compound, space group, case, theory, remark, result
tetragonal Zr2TiAu, P4/mmm, -0.8% biaxial strain in the (100) plane, optB86b-vdW, -, cell volume per atom 19.5 Å³/atom
tetragonal TaGe2 (tantalum digermanide), P4/nmm, -, hybrid DFT (HSE06), doubtful: it includes the strain energy of another functional's geometry, formation energy -0.19 eV atom⁻¹